Computed values

Formula, Method, Remark, Result
Nd2S3(101)/SiGe(110) heterointerface, r2SCAN+rVV10 with HSE06 band edges, 4f levels left out, band offset VBM(Nd2S3) − VBM(SiGe) -0.86 eV; band offset CBM(Nd2S3) − CBM(SiGe) -0.44 eV
V(100)/Ag2GeS3(110) junction, r2SCAN+rVV10, this method failed a lab check: work of separation, W_sep 3.91 J/m2